At the unimolecular rate theory on ωB97M(2)//PBE0-D3(BJ) level, gaseous CHCCHCCF2 (10 Pa in N₂ carrier gas at 100 Pa) (remark: the same calculation in ωB97M-V missed its lab check on main-group rates; faster routes may be missing) shows a common logarithm of the upper bound to the total one-step unimolecular thermal decomposition rate in s⁻¹ at 100 °C of -31.5, a common logarithm of the upper bound to the total one-step unimolecular thermal decomposition rate in s⁻¹ at 200 °C of -21.2, a common logarithm of the upper bound to the total one-step unimolecular thermal decomposition rate in s⁻¹ at 300 °C of -14.6, a common logarithm of the upper bound to the total one-step unimolecular thermal decomposition rate in s⁻¹ at 400 °C of -9.9 and a lower bound on the temperature at which the total one-step unimolecular decomposition rate reaches 0.01 s⁻¹ of 675 °C.